DFT results

La<sub>3</sub>PTe<sub>2</sub> (space group C2/c) | r2SCAN+rVV10 | states at the Fermi level 0.48 per eV per atom